crystal & space group & method & low-frequency dielectric constant \\
\hline
NaLiYb2F8 & Cmcm & r2SCAN and HSE06 & 11.9 \\
Ba$_{3}$CaRu$_{2}$O$_{9}$ & P$\bar{3}$m1, #164 & PBEsol+U & 25.0 \\
layered perovskite K$_{2}$MgF$_{4}$ & - & r²SCAN & 5.9 \\
ZnBeTe$_{2}$ & Pmn2$_{1}$, #31 & r2SCAN and r2SCAN+rVV10 & 9.3 \\
ilmenite-type AgSbO$_{3}$ & - & r²SCAN & 10.3 \\
double perovskite Ca$_{2}$CoTeO$_{6}$ & - & r2SCAN+U and HSE06 & 13.2 \\
AuCrS2 & R-3m & PBEsol+U & 11.4 \\
schafarzikite-type NiSb$_{2}$O$_{4}$ & - & r2SCAN+U and HSE06 & 9.5 \\
Ag2VO(P2O7) & P21/c & r2SCAN+U and HSE06 & 8.7 \\
Ba2Cu2ThSe5 & C2/m & r2SCAN and r2SCAN+rVV10 & 13.9 \\
Sr(OH)Cl·4H2O & P-1 & r2SCAN and r2SCAN+rVV10 & 8.1 \\
K2MoO2S2 & C2/c & r2SCAN and r2SCAN+rVV10 & 6.2 \\